HISS run on Si dangling bond (backed by two N and one O) with added S near the interface of SiO2 on Si3N4, a-Si3N4 side of interface 2, d = 0.7 Å (remark: one site in one model; shallow levels aren't counted; a lower structure may be missing; the passivant also bonds to other atoms; a nearby site is lower; a lower state of another sort isn't counted) finished: stable charge state at the a-Si3N4 VBM = 1 e, stable charge q with the Fermi energy at the amorphous Si3N4 conduction-band edge = -1 e
DFT (PBEsol) run on α-cristobalite SiO2(101) with 4.9 single silanols per nm², band of the O-H stretch of hydrogen-bonded OH bonded to Si (one mode per cell) at the reacting site before the step O-HfCl3* + glycol → O-HfCl2(OCH2CH2OH)* + HCl (earlier: HfCl4 binds at O-H and loses Cl as HCl), 1.6 nm² cell (remark: such values missed their lab check in r2SCAN+rVV10) finished: harmonic frequency = 3441 cm⁻¹
HSE06 hybrid DFT run on oxygen interstitial (O_i) in a-In-Ga-Zn-O with In:Ga:Zn = 2:1:2, site whose relaxed q = 0 state is a peroxy group, bonds in Å: first O to Zn 2.00 and In 2.14, second O to Zn 1.93 and In 2.27 (remark: a learned potential made the glass; not checked against measurements, and a related check on crystals missed; a single hole may be bound too weakly; one site in one model; includes a lasting rearrangement of the glass) finished: E_CBM - E(-/2-) = 0.78 eV, E(-/2-) - E_VBM = 1.54 eV
RPBE on rescaled PBEsol geometries run on wolfram (Im-3m), [0-11] step (for a miscut toward (100)) on the (211) surface, non-reconstructed (833) vicinal slab, 1 ML step height, 10.0 Å terrace width (remark: the same calculation in r2SCAN+rVV10 missed its lab check; depends on the convention for the terraces' area, here their perpendicular projection) finished: step energy per repeat unit along the edge = 612 meV, ledge energy per unit length = 135.3 meV/Å
RPBE on r2SCAN geometries run on Ru2Al3 (I4/mmm), nickel replacing aluminum, energetically preferred site among the inequivalent ones (remark: not checked against measurements) finished: solution energy of Ni relative to bulk Ni and bulk Al = 1.53 eV
DD-r2SCAN + one-dimensional multiphonon theory with HSE06 coupling run on rutile TiO2 (P42/mnm), vacancy of Ti, net spin 1 μB at charge -3 and 0 μB at charge -4 (remark: one charge is never the lowest (negative U); depends on the cell's size; such values missed their lab check badly, and real capture can be far faster) finished: electron trapping cross-section at room temperature, direct multiphonon mechanism, trap charge -3 before capture = 4.5e-21 cm²
HSE06 on r2SCAN geometries run on amorphous Ga-Zn-O with Ga:Zn = 5:1, Ga atom (bonded to 4 O; to 5 O without the defect; 3.32 Å from the defect) at interstitial H (charge -1; as a hydroxyl; nearest metals Zn at 2.5 Å, Ga at 2.5 Å, Zn at 2.6 Å, Ga at 2.8 Å and Ga at 3.0 Å) (remark: such values missed their lab check; a learned potential made the glass; metals trap two of the electrons) finished: C_Q (e²qQ/h) of ⁷¹Ga = 19.0 MHz
HSE06 hybrid DFT run on Hf0.5Zr0.5O2/SiO2 on a (001)-oriented silicon substrate, Zr atom (bonded to 6 O at 1.95 to 2.52 Å and 1 Si at 3.26 Å; 2.0 Å from the defect's centre; 0.8 Å into the amorphous Hf0.5Zr0.5O2 from the SiO2/Hf0.5Zr0.5O2 interface nearest the channel's lower face) at an O vacancy (charge 0; 0.1 Å into the amorphous Hf0.5Zr0.5O2 from the SiO2/Hf0.5Zr0.5O2 interface nearest the channel's lower face) in a stack (remark: one small model of the interface) finished: q_Zr (IAO, ground state) = 1.58 e